- amorphous SiO2 with 4.1 OH per nm², reaction O-H* + Ru(cymene)(chd) → O-Ru(chd)(cymene·H)* (Ru(cymene)(chd) = (1,3-cyclohexadiene)(p-cymene)ruthenium), 1.45 nm² cell, gas at 10 Pa: transition-state theory on HSE06-D3(BJ)//r²SCAN+rVV10 (remark: r2SCAN+rVV10 missed its lab check on sticking probabilities; a lower path may exist; one patch of a glass that a learned potential made; the adsorbed and transition states count from slightly different forms of the surface; the product can fall back, so it assumes a further step that takes 1 s; the reference surface relaxed to a lower form; the slab has a lower form; with estimated vibrations) base-10 logarithm of the per-site net rate in s⁻¹ at 150 °C, assuming no competing reactions -8.0, base-10 logarithm of the per-site net rate in s⁻¹ at 250 °C, assuming no competing reactions -9.4, base-10 logarithm of the per-site net rate in s⁻¹ at 350 °C, assuming no competing reactions -10.5, base-10 logarithm of the per-site net rate in s⁻¹ at 450 °C, assuming no competing reactions -11.3
- bare Ru(0001) slab, reaction Ru(chd)(CO)3 → Ru(chd)(CO)2* + CO* (Ru(chd)(CO)3 = tricarbonyl(1,3-cyclohexadiene)ruthenium) at a full inhibitor layer of butanethiol (bound by BuSH → C4H9S* + ½ H2; 5.7 per nm²), lateral cell area 1.57 nm², under 10 Pa of gas: transition-state theory on rev-vdW-DF2//r²SCAN+rVV10 (remark: not checked against measurements; a spectator ligand has slipped on or left its metal; from a constrained structure, not a true saddle; the inhibitors move aside, over an unknown barrier; the top may be a constrained point on the way into the layer; with estimated vibrations) base-10 logarithm of the per-site net rate in s⁻¹ at 150 °C, assuming no competing reactions -44.8, base-10 logarithm of the per-site net rate in s⁻¹ at 250 °C, assuming no competing reactions -36.6, base-10 logarithm of the per-site net rate in s⁻¹ at 350 °C, assuming no competing reactions -31.1
- NH₂/NH-terminated amorphous Si₃N₄ (4.3 NH₂/nm², 4.3 NH/nm²), reaction [C2F3O2]* + Ru(tmm)(CO)3 → [C2F3O2]Ru(tmm)(CO)2* + CO (Ru(tmm)(CO)3 = tricarbonyl(trimethylenemethane)ruthenium) at a full inhibitor layer of CF3COOH (bound by CF3COOH + NH2* → C2O2F3* + NH3; 3.4 per nm²), lateral cell area 1.16 nm², under 10 Pa of gas: transition-state theory on rev-vdW-DF2//r²SCAN+rVV10 (remark: not checked against measurements; an unconfirmed saddle; its edge-sharing tetrahedra may be unusually reactive; one patch of a glass that a learned potential made; the slab has a lower form; with estimated vibrations) base-10 logarithm of the per-site net rate in s⁻¹ at 150 °C, assuming no competing reactions -17.3, base-10 logarithm of the per-site net rate in s⁻¹ at 250 °C, assuming no competing reactions -14.1, base-10 logarithm of the per-site net rate in s⁻¹ at 350 °C, assuming no competing reactions -11.8